Computed values

[r²SCAN] KNbS₃ (space group R3̄, No. 148): lowest Γ-point phonon frequency excluding acoustic modes (imaginary reported as negative) = 75.66 1/cm, mean electronic dielectric constant ε∞ = 6.771, long-wavelength refractive index n∞ averaged over polarisation directions = 2.602